{"compound": "Ba2ZnReO6", "space_group": "Fm-3m", "system": "neutral vacancy on the O sublattice (V(O)), 40-atom cell, from the pure elements", "method": "r2SCAN+rVV10", "defect formation energy [eV]": 5.00}
{"compound": "Ti4Rh5Al", "space_group": "P4/mmm", "system": "(110)-oriented surface, 4.1 Å film", "method": "r²SCAN", "surface energy [J/m2]": 2.05}